Simulation summary

hydroxylated monoclinic ZrO2(-111), with 4.5 bridging OH per nm², bis(ethylcyclopentadienyl)ruthenium adsorbed on a full inhibitor layer of (dimethylamino)trimethylsilane (bound by SiMe3(NMe2) + H* → SiC3H9* + C2H7N; 3.0 per nm²), less one molecule per cell,, 1.33 nm² cell by transition-state theory on optB88-vdW//r2SCAN+rVV10 (remark: not checked against measurements; with estimated vibrations) => activation energy for molecular desorption from the Arrhenius equation at 250 °C 1.09 eV, log10 of the molecular desorption rate constant in s⁻¹ at 150 °C 5.3, log10 of the molecular desorption rate constant in s⁻¹ at 250 °C 7.8, log10 of the molecular desorption rate constant in s⁻¹ at 350 °C 9.4